Relaxed structures from a DFT study of Si on La's site in La2O3 (P-3m1)

They can include metastable forms and reference structures, such as a clean host or a free molecule. Learned potentials proposed many of the starting structures, and made any amorphous part.

A periodic cell (La47O72Si, charge -1), relaxed in HSE06:
120
Lattice="0 13.6321 0 11.8057 -6.816 0 0 -6.816 -12.254" pbc="T T T"
O 4.279 -7.09 -12.167
O 7.944 -6.864 -12.202
O 5.876 -3.416 -12.208
O 1.91 -2.924 -12.182
O 0.007 0.007 -12.243
O 7.914 0.003 -12.238
La 3.911 -4.519 -10.812
La 5.909 -1.167 -10.765
La 9.837 -1.164 -10.752
La 2.065 5.76 -10.784
La 5.927 -7.973 -10.725
La 9.836 -7.933 -10.734
La 7.842 -4.576 -10.737
La 0.064 -4.467 -10.745
La 11.799 -4.514 -10.715
La 1.958 -1.061 -10.71
La 7.905 2.208 -10.727
La 3.973 2.279 -10.708
O 7.925 -9.179 -10.114
O 5.877 -5.655 -10.079
O 9.847 -5.662 -10.076
O 7.902 -2.305 -10.129
O 3.935 -2.25 -10.091
O 5.922 1.123 -10.088
O 9.919 1.126 -10.116
O 1.97 1.26 -10.09
O 0.062 4.59 -10.142
O 11.788 -9.064 -10.018
O 1.985 -5.606 -10.025
O 3.92 4.527 -10.033
O 5.974 -1.183 -8.389
O 1.996 5.777 -8.374
O 5.94 -7.953 -8.264
O 9.773 -7.955 -8.325
O 3.947 -4.51 -8.326
O 7.848 -4.549 -8.284
O 9.842 -1.151 -8.339
O 7.914 2.22 -8.308
O 0.002 2.279 -8.257
O 0.001 -4.523 -8.242
O 1.947 -1.043 -8.204
O 3.959 2.259 -8.229
La 5.862 -5.674 -7.655
La 7.9 -2.273 -7.66
La 3.955 -2.221 -7.66
La 9.868 1.102 -7.654
La 7.865 4.488 -7.653
La 0.077 4.586 -7.681
La 11.771 -9.046 -7.625
La 9.825 -5.695 -7.632
La 5.922 1.067 -7.627
La 1.992 1.215 -7.556
La 3.903 4.577 -7.631
La 2.011 8.002 -7.648
O 1.94 3.72 -6.301
O 4.239 -0.179 -6.242
O 7.901 -0.073 -6.16
O 3.935 6.876 -6.177
O 11.514 -6.917 -6.128
O 9.848 -3.452 -6.075
O 5.858 -3.382 -6.066
O 1.986 -3.322 -6.091
O 11.777 -0.08 -6.1
O 5.942 3.364 -6.091
O 9.801 3.413 -6.096
O 7.873 -6.814 -6.042
O 2.01 1.166 -4.935
La 9.779 -7.965 -4.616
La 7.848 -4.558 -4.601
La 11.77 -4.62 -4.639
La 3.908 -4.472 -4.596
La 5.9 -1.175 -4.623
La 9.871 -1.202 -4.586
La 1.907 -1.119 -4.645
La 7.87 2.244 -4.596
La 4.026 2.307 -4.591
La 11.781 2.267 -4.616
La 1.931 5.692 -4.641
La 5.893 5.704 -4.603
O 5.935 1.084 -3.978
O 9.838 1.091 -3.956
O 3.909 4.594 -4.023
O 1.957 7.995 -3.999
O 9.813 -5.665 -3.892
O 7.909 -2.301 -3.94
O 3.811 -2.172 -3.858
O 0.021 4.387 -3.875
O 7.802 4.501 -3.933
O 11.803 4.524 -3.936
O 5.86 7.968 -3.943
O 4.089 2.371 -2.286
O 5.939 -1.179 -2.204
O 11.787 2.238 -2.196
O 9.75 5.63 -2.198
O 1.94 5.736 -2.244
O 3.912 9.144 -2.189
O 7.824 -4.545 -2.145
O 9.884 -1.179 -2.149
O 1.666 -0.633 -2.127
O 0.272 1.789 -2.112
O 7.861 2.227 -2.135
O 5.864 5.69 -2.142
La 3.861 4.514 -1.551
La 9.756 -5.736 -1.513
La 7.879 -2.278 -1.522
La 3.921 -2.187 -1.462
La 5.825 1.101 -1.536
La 9.841 1.086 -1.512
La 0.086 4.477 -1.473
La 7.808 4.5 -1.527
La 11.728 4.496 -1.529
La 1.972 7.971 -1.536
La 5.83 7.979 -1.509
Si 1.201 0.704 -1.149
O 11.662 6.733 -0.224
O 9.999 -3.496 -0.083
O 1.965 10.394 -0.145
O 9.893 3.413 -0.022
O 3.909 6.935 -0.004
O 5.837 10.225 -0.014

A periodic cell (La47O72Si, net moment 1 μB), relaxed in HSE06:
120
Lattice="0 13.6321 0 11.8057 -6.816 0 0 -6.816 -12.254" pbc="T T T"
O 4.26 -6.982 -12.157
O 9.824 -3.409 -12.224
O 1.968 -2.996 -12.179
O 11.481 -0.165 -12.158
O 5.917 3.407 -12.224
La 0 -4.555 -10.756
La 3.935 -4.555 -10.756
La 11.779 -4.494 -10.757
La 3.963 2.322 -10.757
La 1.968 5.707 -10.797
La 5.92 -7.954 -10.741
La 9.881 -7.944 -10.744
La 7.866 -4.576 -10.736
La 1.968 -1.114 -10.732
La 5.861 -1.127 -10.744
La 9.821 -1.138 -10.742
La 7.875 2.24 -10.736
O 7.958 -9.133 -10.123
O 1.968 -5.663 -10.125
O 9.841 -5.685 -10.109
O 7.784 -2.317 -10.123
O 5.9 1.131 -10.108
O 1.968 1.228 -10.13
O 0.017 4.549 -10.059
O 3.918 4.549 -10.059
O 11.779 -9.105 -10.033
O 5.902 -5.645 -10.025
O 3.962 -2.289 -10.033
O 9.84 1.171 -10.025
O 5.941 -7.956 -8.26
O 9.827 -7.943 -8.313
O 0.017 -4.557 -8.257
O 3.918 -4.557 -8.257
O 7.882 -4.544 -8.297
O 11.795 -4.528 -8.314
O 1.968 -1.115 -8.25
O 5.914 -1.127 -8.312
O 9.8 -1.14 -8.26
O 3.946 2.288 -8.314
O 7.859 2.272 -8.297
O 1.968 5.717 -8.33
La 11.781 -9.087 -7.651
La 9.843 -5.685 -7.663
La 3.96 -2.271 -7.65
La 7.843 -2.291 -7.659
La 5.899 1.131 -7.663
La 1.968 1.164 -7.705
La 7.898 4.525 -7.659
La 0.006 4.579 -7.678
La 3.929 4.579 -7.678
La 5.907 -5.668 -7.622
La 9.834 1.148 -7.622
La 1.968 7.942 -7.64
O 11.734 -6.755 -6.166
O 4.007 0.061 -6.166
O 1.968 3.411 -6.162
O 7.919 -6.764 -6.069
O 9.89 -3.455 -6.091
O 5.931 -3.382 -6.149
O 1.968 -3.343 -6.06
O 7.823 0.051 -6.069
O 5.851 3.36 -6.09
O 9.81 3.434 -6.149
O 0.016 6.741 -6.096
O 3.919 6.741 -6.095
La 11.759 -4.527 -4.777
La 3.982 2.288 -4.777
La 1.968 -1.254 -4.693
La 9.79 -7.908 -4.619
La 7.89 -4.554 -4.572
La 5.951 -1.092 -4.619
La 9.883 -1.137 -4.571
La 7.851 2.262 -4.573
La 1.968 5.672 -4.609
La 5.858 5.679 -4.571
La 3.91 -4.483 -4.541
La 0.026 9.149 -4.541
O 1.968 1.117 -4.124
O 11.752 -8.994 -3.986
O 7.91 -2.277 -3.955
O 3.989 -2.178 -3.986
O 7.831 4.54 -3.956
O 1.968 7.939 -3.97
O 9.919 -5.616 -3.879
O 9.847 1.144 -3.943
O 5.822 1.2 -3.879
O 0.006 4.452 -3.898
O 3.93 4.452 -3.898
O 5.894 7.96 -3.943
Si 1.968 1.161 -2.449
O 5.943 -1.152 -2.213
O 9.798 5.664 -2.213
O 1.968 5.75 -2.222
O 7.906 -4.557 -2.139
O 9.866 -1.151 -2.139
O 1.968 -0.447 -2.1
O 0.572 1.964 -2.13
O 3.364 1.964 -2.13
O 7.836 2.259 -2.139
O 11.751 2.309 -2.127
O 5.874 5.665 -2.139
O 3.99 9.125 -2.126
La 1.968 8.033 -1.556
La 9.93 -5.732 -1.472
La 7.876 -2.279 -1.532
La 3.882 -2.175 -1.546
La 5.811 1.084 -1.472
La 9.818 1.135 -1.505
La 0.094 4.521 -1.476
La 3.841 4.521 -1.476
La 7.865 4.537 -1.532
La 5.923 7.951 -1.505
La 0.053 11.457 -1.547
O 10.076 -3.537 -0.114
O 5.666 3.279 -0.114
O 1.968 10.443 -0.051
O 7.82 0.013 -0.005
O 0.002 6.767 0
O 3.934 6.768 0.001
O 7.92 6.829 -0.005

A periodic cell (La47O72Si, charge +1), relaxed in HSE06:
120
Lattice="0 13.6321 0 11.8057 -6.816 0 0 -6.816 -12.254" pbc="T T T"
O 4.288 -6.996 -12.171
O 1.968 -2.985 -12.196
O 11.454 -0.18 -12.171
La 9.871 -7.94 -10.754
La 0.001 -4.553 -10.775
La 3.935 -4.553 -10.775
La 11.759 -4.497 -10.753
La 5.871 -1.124 -10.754
La 3.983 2.319 -10.753
La 1.968 5.707 -10.791
La 5.931 -7.953 -10.729
La 7.85 -4.578 -10.735
La 1.968 -1.111 -10.746
La 9.811 -1.137 -10.729
La 7.892 2.238 -10.735
O 1.968 -5.664 -10.151
O 1.968 1.256 -10.155
O 7.956 -9.139 -10.119
O 11.779 -9.103 -10.061
O 9.828 -5.675 -10.111
O 3.963 -2.287 -10.061
O 7.786 -2.323 -10.119
O 5.914 1.141 -10.111
O 0.021 4.545 -10.059
O 3.915 4.545 -10.059
O 5.903 -5.648 -10.027
O 9.839 1.168 -10.027
O 9.832 -7.939 -8.321
O 0.015 -4.56 -8.287
O 3.921 -4.56 -8.287
O 7.866 -4.544 -8.276
O 11.783 -4.535 -8.309
O 1.968 -1.096 -8.271
O 5.91 -1.123 -8.321
O 3.959 2.281 -8.309
O 7.876 2.272 -8.276
O 1.968 5.721 -8.329
O 5.945 -7.956 -8.246
O 9.797 -1.14 -8.246
La 11.791 -9.095 -7.68
La 9.825 -5.688 -7.658
La 3.951 -2.279 -7.68
La 7.836 -2.282 -7.651
La 5.917 1.128 -7.658
La 1.968 1.185 -7.734
La 7.906 4.534 -7.651
La 0.011 4.577 -7.676
La 3.925 4.577 -7.676
La 1.968 7.954 -7.654
La 5.892 -5.673 -7.629
La 9.85 1.143 -7.629
O 1.968 3.42 -6.183
O 7.959 -6.79 -6.063
O 11.776 -6.792 -6.131
O 9.883 -3.461 -6.081
O 5.858 -3.359 -6.115
O 1.968 -3.336 -6.107
O 3.966 0.024 -6.131
O 7.783 0.026 -6.063
O 5.859 3.355 -6.081
O 9.884 3.457 -6.115
O 0.021 6.77 -6.094
O 3.916 6.77 -6.094
La 11.76 -4.519 -4.776
La 1.968 -1.167 -4.801
La 3.982 2.297 -4.776
La 9.838 -7.938 -4.616
La 7.907 -4.569 -4.569
La 3.94 -4.498 -4.572
La 5.904 -1.122 -4.616
La 9.867 -1.148 -4.576
La 7.835 2.247 -4.569
La 11.802 2.318 -4.572
La 1.968 5.698 -4.619
La 5.875 5.668 -4.576
O 1.968 1.144 -4.115
O 7.894 -2.286 -3.963
O 7.848 4.53 -3.963
O 1.968 7.995 -3.963
O 9.928 -5.629 -3.884
O 0.091 -2.208 -3.908
O 3.845 -2.208 -3.908
O 9.843 1.14 -3.95
O 5.814 1.187 -3.884
O 0.008 4.458 -3.91
O 3.928 4.458 -3.91
O 5.899 7.956 -3.949
Si 1.968 1.147 -2.437
O 5.945 -1.158 -2.234
O 1.968 5.744 -2.24
O 9.797 5.658 -2.234
O 7.897 -4.565 -2.142
O 9.868 -1.15 -2.15
O 1.968 -0.464 -2.106
O 0.572 1.955 -2.113
O 3.365 1.955 -2.113
O 7.845 2.251 -2.142
O 11.803 2.321 -2.147
O 5.874 5.666 -2.15
O 3.939 9.137 -2.147
La 9.92 -5.732 -1.477
La 7.883 -2.282 -1.541
La 3.939 -2.159 -1.489
La 5.822 1.084 -1.477
La 9.842 1.139 -1.519
La 0.094 4.507 -1.488
La 3.843 4.507 -1.488
La 7.859 4.534 -1.541
La 11.803 4.657 -1.489
La 1.968 7.982 -1.537
La 5.9 7.955 -1.519
O 10.058 -3.539 -0.123
O 5.684 3.277 -0.123
O 1.968 10.511 -0.144
O 5.875 -3.377 -0.006
O 7.827 0.006 -0.001
O 9.867 3.439 -0.006
O 0.006 6.786 -0.019
O 3.93 6.786 -0.019
O 7.915 6.822 -0.002

A periodic cell (La47O72Si, net moment 1 μB), relaxed in HSE06:
120
Lattice="0 13.6321 0 11.8057 -6.816 0 0 -6.816 -12.254" pbc="T T T"
O 7.926 -6.851 -12.203
O 5.862 -3.431 -12.211
O 3.922 0.098 -12.247
O 4.174 -7.08 -12.128
O 1.865 -3.019 -12.147
La 3.927 -4.518 -10.794
La 5.892 -1.167 -10.77
La 2.086 5.724 -10.763
La 5.909 -7.975 -10.724
La 9.817 -7.921 -10.738
La 7.828 -4.586 -10.742
La 11.794 -4.512 -10.711
La 0.05 -4.436 -10.725
La 9.811 -1.173 -10.737
La 1.95 -1.078 -10.712
La 7.897 2.205 -10.719
La 3.982 2.259 -10.697
O 0.043 4.599 -10.157
O 7.911 -9.179 -10.134
O 5.88 -5.67 -10.077
O 9.845 -5.657 -10.093
O 1.975 -5.622 -10.111
O 7.898 -2.305 -10.146
O 3.928 -2.247 -10.091
O 5.925 1.116 -10.081
O 9.915 1.113 -10.136
O 1.964 1.249 -10.105
O 11.771 -9.037 -10.012
O 3.934 4.498 -10.01
O 5.969 -1.187 -8.393
O 2.003 5.772 -8.377
O 5.936 -7.956 -8.263
O 9.755 -7.947 -8.342
O 7.84 -4.551 -8.296
O 0.003 -4.519 -8.266
O 3.937 -4.524 -8.341
O 11.804 -4.53 -8.262
O 9.827 -1.152 -8.348
O 7.916 2.22 -8.308
O 1.945 -1.051 -8.198
O 3.961 2.245 -8.209
La 7.889 -2.281 -7.656
La 3.958 -2.231 -7.663
La 9.869 1.1 -7.654
La 7.864 4.489 -7.651
La 0.068 4.596 -7.685
La 2.002 7.995 -7.668
La 11.747 -9.039 -7.627
La 5.862 -5.68 -7.648
La 9.812 -5.697 -7.641
La 5.93 1.055 -7.617
La 1.984 1.209 -7.57
La 3.91 4.569 -7.615
O 1.914 3.726 -6.287
O 4.236 -0.208 -6.224
O 7.897 -0.073 -6.163
O 3.923 6.876 -6.173
O 11.494 -6.92 -6.142
O 5.865 -3.394 -6.076
O 9.848 -3.445 -6.084
O 1.985 -3.342 -6.091
O 11.776 -0.061 -6.126
O 5.962 3.381 -6.073
O 9.819 3.429 -6.102
O 7.887 -6.802 -6.036
O 1.999 1.158 -4.962
La 11.77 -4.581 -4.702
La 1.938 -1.137 -4.707
La 9.81 -7.94 -4.592
La 7.846 -4.559 -4.6
La 3.906 -4.494 -4.597
La 5.895 -1.175 -4.616
La 9.856 -1.19 -4.586
La 4.014 2.295 -4.588
La 7.871 2.263 -4.589
La 11.788 2.272 -4.62
La 1.937 5.687 -4.639
La 5.908 5.692 -4.592
O 5.935 1.093 -3.971
O 9.837 1.103 -3.956
O 3.917 4.579 -4.017
O 1.95 7.981 -3.986
O 9.832 -5.636 -3.87
O 7.899 -2.299 -3.933
O 3.817 -2.193 -3.86
O 0.009 4.41 -3.878
O 7.845 4.525 -3.906
O 5.866 7.958 -3.937
O 0.024 11.348 -3.917
O 4.042 2.337 -2.276
O 5.929 -1.165 -2.183
O 1.733 -0.601 -2.196
O 0.338 1.831 -2.182
O 11.791 2.24 -2.191
O 1.958 5.718 -2.225
O 3.907 9.124 -2.185
O 7.823 -4.543 -2.139
O 9.864 -1.168 -2.148
O 7.855 2.243 -2.129
O 5.871 5.671 -2.135
O 9.812 5.672 -2.129
La 3.873 4.494 -1.553
La 9.732 -5.688 -1.502
La 7.868 -2.267 -1.521
La 3.938 -2.217 -1.464
La 5.824 1.115 -1.538
La 9.833 1.094 -1.515
La 0.073 4.516 -1.473
La 7.836 4.517 -1.513
La 11.75 4.456 -1.521
La 1.973 7.952 -1.534
La 5.827 7.966 -1.508
Si 1.19 0.698 -1.35
O 0.107 0.071 -0.222
O 1.951 10.428 -0.161
O 10.016 -3.518 -0.114
O 9.919 3.422 -0.046
O 0.011 6.791 -0.02
O 7.923 6.837 -0.002
O 5.807 10.227 -0.026

A periodic cell (La47O72Si, charge -1), relaxed in HSE06:
120
Lattice="0 13.6321 0 11.8057 -6.816 0 0 -6.816 -12.254" pbc="T T T"
O 11.786 -6.888 -12.231
O 9.77 -3.427 -12.198
O 1.968 -3.002 -12.175
O 3.956 -0.072 -12.23
O 5.972 3.389 -12.199
O 4.246 -6.935 -12.136
O 11.495 -0.119 -12.137
La 5.918 -7.951 -10.757
La 11.778 -4.499 -10.776
La 9.824 -1.135 -10.757
La 3.964 2.317 -10.777
La 1.968 5.713 -10.814
La 9.893 -7.947 -10.744
La -0.001 -4.566 -10.75
La 3.938 -4.566 -10.75
La 7.872 -4.568 -10.741
La 1.968 -1.118 -10.73
La 5.849 -1.131 -10.744
La 7.871 2.248 -10.741
O 7.962 -9.125 -10.126
O 1.968 -5.664 -10.111
O 9.843 -5.689 -10.114
O 7.78 -2.309 -10.126
O 5.899 1.127 -10.114
O 1.968 1.219 -10.141
O 0.015 4.548 -10.087
O 3.921 4.548 -10.087
O 11.784 -9.112 -10.016
O 5.903 -5.643 -10.02
O 3.958 -2.296 -10.017
O 9.839 1.173 -10.019
O 1.968 5.709 -8.354
O 5.939 -7.957 -8.281
O 9.829 -7.942 -8.316
O 7.887 -4.541 -8.308
O 11.802 -4.526 -8.34
O 5.913 -1.126 -8.316
O 9.803 -1.14 -8.281
O 3.94 2.289 -8.34
O 7.855 2.275 -8.308
O 0.018 -4.561 -8.239
O 3.918 -4.562 -8.239
O 1.968 -1.115 -8.237
La 9.851 -5.681 -7.674
La 7.844 -2.292 -7.669
La 5.891 1.135 -7.674
La 1.968 1.164 -7.706
La 7.898 4.524 -7.669
La 0.003 4.58 -7.695
La 3.933 4.58 -7.695
La 11.776 -9.089 -7.637
La 5.914 -5.668 -7.619
La 3.966 -2.273 -7.638
La 9.829 1.147 -7.619
La 1.968 7.928 -7.63
O 11.685 -6.716 -6.191
O 5.975 -3.374 -6.18
O 4.057 0.1 -6.19
O 1.968 3.392 -6.168
O 9.767 3.442 -6.179
O 7.894 -6.753 -6.081
O 9.902 -3.45 -6.108
O 1.968 -3.356 -6.062
O 7.848 0.063 -6.081
O 5.84 3.365 -6.108
O 0.018 6.688 -6.123
O 3.918 6.688 -6.122
La 11.757 -4.537 -4.784
La 3.986 2.279 -4.784
La 1.968 -1.304 -4.654
La 9.762 -7.885 -4.625
La 7.874 -4.544 -4.58
La 5.98 -1.069 -4.626
La 9.899 -1.131 -4.574
La 7.868 2.273 -4.58
La 1.968 5.645 -4.607
La 5.843 5.685 -4.574
La 3.863 -4.454 -4.508
La 0.073 9.178 -4.508
O 1.968 1.102 -4.132
O 11.686 -8.971 -4.033
O 7.921 -2.271 -3.96
O 4.056 -2.155 -4.034
O 7.821 4.545 -3.96
O 1.968 7.877 -3.994
O 9.908 -5.602 -3.882
O 9.854 1.147 -3.948
O 5.834 1.214 -3.882
O 0.004 4.443 -3.891
O 3.932 4.443 -3.891
O 5.888 7.963 -3.948
Si 1.968 1.165 -2.46
O 5.945 -1.144 -2.207
O 9.797 5.672 -2.207
O 1.968 5.751 -2.209
O 7.911 -4.55 -2.147
O 9.866 -1.156 -2.139
O 1.968 -0.439 -2.095
O 0.573 1.967 -2.144
O 3.364 1.967 -2.144
O 7.831 2.266 -2.147
O 11.705 2.302 -2.09
O 5.875 5.66 -2.139
O 4.036 9.118 -2.09
La 3.842 -2.185 -1.591
La 1.968 8.089 -1.581
La 0.094 11.446 -1.591
La 9.937 -5.728 -1.475
La 7.869 -2.276 -1.534
La 5.805 1.088 -1.475
La 9.795 1.125 -1.506
La 0.098 4.529 -1.472
La 3.838 4.528 -1.472
La 7.873 4.54 -1.534
La 5.947 7.942 -1.506
O 10.082 -3.537 -0.107
O 5.66 3.279 -0.108
O 1.968 10.423 -0.055
O 7.809 0.019 -0.017
O 7.933 6.835 -0.016
